First-principles data

formula, space group, theory, result
tetragonal Ge4 La2 Rh3 Zn1, "P-4m2, No. 115", DFT-r2SCAN, electric field gradient Vzz at La 5.25 ×10²¹ V/m²; EFG asymmetry parameter η at the La site 0.76; magnitude of CQ(La) 26.1 MHz; highest pure quadrupole resonance frequency of lanthanum 5.26 MHz; electric field gradient Vzz at Zn -0.77 ×10²¹ V/m²; EFG asymmetry parameter η at the Zn site 0.00
rhombohedral Hf1 Mg3 Ni8, "R3m, No. 160", DFT-r2SCAN, electric field gradient Vzz at Hf -1.69 ×10²¹ V/m²; EFG asymmetry parameter η at the Hf site 0.00; magnitude of CQ(Hf) 138 MHz; highest pure quadrupole resonance frequency of hafnium 29.5 MHz